Calculations on the sodium samarium tungsten oxide NaSmW2O8 in I-4 with r²SCAN yield a compression modulus of 82 GPa.

With r2SCAN+rVV10, we obtain for PdBaP2O7 in Pnma a G of 23 GPa and a Young's modulus (Y) of 58 GPa.

Calculations on the calcium cadmium oxide Ca3CdO in Pm-3m with PBEsol yield a formation energy per atom of -1.34 eV/atom.

With r2SCAN, for the best-conducting or the mean polarisation, we obtain for WGe2 (tungsten digermanide) in I4/mmm an interband onset energy (interband ε₂ = 1, best-conducting or average polarisation) of 0.96 eV.

Calculations on the Hf-Bi compound HfBi in P4/nmm with r2SCAN+D4 yield a compression modulus of 39 GPa.

With PBEsol, we obtain for the lanthanum zinc silicide LaZnSi in P-6m2 a crystallographic density Dx of 5.91 g/cm3, a decomposition energy ΔEd (compound minus competing phases) of 5 meV/atom and a D(EF) of 0.91 per eV per atom.

With r²SCAN, we obtain for the scandium gold tin silicide Sc2Au2SnSi in R3m a volume of 21.0 A^3/atom.

With r²SCAN, we obtain for Zn3As2Se6 in I-43m a crystallographic density Dx of 4.55 g/cm3, a decomposition energy ΔEd (compound minus competing phases) of 19 meV/atom and a cohesive energy (E_coh) of 2.81 eV/atom.

With r2SCAN, for one domain at 0 K, we obtain for LiCaPO4 (lithium calcium phosphate) in P63 an absolute value of the piezoelectric charge constant d33 along the c axis of 1.1 pC/N.

Calculations on In3SnO6 in Ia-3 with r²SCAN yield a lowest plasma energy Ep over electric-field directions of 3.10 eV, a principal plasma energy ratio ħω_p,mid/ħω_p,max of 1, a planar-surface αs of 58 %, a light transmittance τv of a layer of thickness 10 nm under daylight illumination of 96 %, a LSPR quality factor −ε′/ε″ (λ = 633 nm) of 0.00 and a spectral reflectance at 633 nm of 2 %.

With r2SCAN+rVV10, we obtain for AlLiSiS4 in I-4 a crystallographic density Dx of 2.22 g/cm3, a decomposition energy ΔEd (compound minus competing phases) of 12 meV/atom and a cohesive energy (E_coh) of 4.36 eV/atom.

Calculations on Mo4Te5Se3 in Pm with r2SCAN+rVV10 yield a volume of 24.3 A^3/atom.